Simulation summary

optB88-vdW gives BaAgCuSb2 (space group P4/nmm) (remark: doubtful: it includes the strain energy of another functional's geometry) a formation energy of -0.47 eV per atom.
DFT-r2SCAN gives Zr substituting for Ti in delta′-Ti2N (space group I41/amd) (1 in 20) a density of states within about 0.4 eV of the Fermi level of 0.459 states/eV per atom.
DFT-r2SCAN predicts that a strontium-for-barium substitution in Ba2CuN2 (space group I4/mmm) (substituted fraction x = 1/10) has a lattice constant a of 4.029 Å, a lattice constant c of 12.96 Å, a mean distance from the doped site to its 5 nearest neighbours of 2.742 Å and a change in volume per atom of -1.498 %.
r²SCAN+rVV10 gives a selenium-for-bromine substitution (site 2 of 3) in CuFeBr3I (space group P1) (substituted fraction x = 1/12) (remark: doubtful: it includes the strain energy of another functional's geometry) a substitution energy of 1.63 eV.